First-principles data

crystal; space group; case; method; net spin moment of the cell [μB]; largest spin moment on one atom [μB]
monoclinic NaGeSbO5; C2/c, monoclinic; N on the O site (site 2 of 3), on 1 of 20 sublattice sites; N12; 1; 0.639